NaBe2(BO3)F2 in R32 (wavelength: 1064) was studied in at 1064 nm, r2SCAN carried to HSE06's gap by Miller's rule, where its maximum phase-matched d_eff at 1064 nm equals 0.45 pm/V, its phase-matched figure of merit d_eff²/n³ at 1064 nm equals 0.063 pm²/V², its orientationally averaged second-order non-linear coefficient d for a 1064 nm pump equals 0.34 pm/V and its maximum SHG coefficient d for parallel pump and harmonic polarizations at 1064 nm equals 0.49 pm/V.
Within at 1064 nm, r2SCAN carried to HSE06's gap by Miller's rule, AlOF in R3m (wavelength: 1064) is found to have a maximum phase-matched d_eff at 1064 nm of 0.03 pm/V, a phase-matched figure of merit d_eff²/n³ at 1064 nm of 0.00 pm²/V², an orientationally averaged second-order non-linear coefficient d for a 1064 nm pump of 0.13 pm/V and a maximum SHG coefficient d for parallel pump and harmonic polarizations at 1064 nm of 0.28 pm/V.
KBe2(BO3)F2 in R32 (wavelength: 1064) was studied in at 1064 nm, r2SCAN carried to HSE06's gap by Miller's rule, where its maximum phase-matched d_eff at 1064 nm equals 0.41 pm/V, its phase-matched figure of merit d_eff²/n³ at 1064 nm equals 0.055 pm²/V², its orientationally averaged second-order non-linear coefficient d for a 1064 nm pump equals 0.31 pm/V and its maximum SHG coefficient d for parallel pump and harmonic polarizations at 1064 nm equals 0.45 pm/V.